DFT results

Crystal & Space group & Case & Method & Remark & Result \\
\hline
zincblende Ge₀.₅Si₀.₅ & - & Ge-site Zn (Zn_{Ge}), ordered approximant, net defect charge -2 e & DFT-HSE06 & - & Zn self-force constant (same in all directions) 9.4 eV/Å² \\
bixbyite In₂O₃ & Ia3̄ & In-site Zn (Zn_{In}), -1 charge state, on the C2 indium site & DFT-PBEsol & - & Zn self-force constant along the softest principal axis 4.7 eV/Å²; middle eigenvalue of the on-site force-constant matrix of Zn 6.9 eV/Å²; on-site IFC of Zn (stiffest axis) 7.9 eV/Å² \\
3C-SiC & F-43m & Zn on C's site, charge +4, Zn relaxed off the site, like an interstitial beside a vacancy & DFT-PBEsol & from a small supercell, whose images affect the defect strongly & Zn self-force constant along the softest principal axis 6.8 eV/Å²; middle eigenvalue of the on-site force-constant matrix of Zn 14.0 eV/Å²; on-site IFC of Zn (stiffest axis) 14.0 eV/Å² \\
ZnSe & - & - & DFT-HSE06 & - & Zn self-force constant (same in all directions) 6.1 eV/Å² \\
diamond cubic Si & Fd-3m & interstitial Zn, neutral & DFT-HSE06 & from a small supercell, whose images affect the defect strongly & Zn self-force constant (same in all directions) 6.3 eV/Å² \\
GaN & - & interstitial Zn (Znᵢ), defect charge of +2 & DFT-r2SCAN & - & Zn self-force constant along the softest principal axis 9.8 eV/Å²; middle eigenvalue of the on-site force-constant matrix of Zn 15.8 eV/Å²; on-site IFC of Zn (stiffest axis) 15.8 eV/Å² \\
GaP & - & interstitial Zn (Znᵢ), defect charge of +2 & DFT-HSE06 & - & Zn self-force constant (same in all directions) 6.1 eV/Å² \\
cubic AlP & - & Al-site Zn (Zn_{Al}), defect charge of -1 & DFT-PBEsol & - & Zn self-force constant (same in all directions) 7.2 eV/Å² \\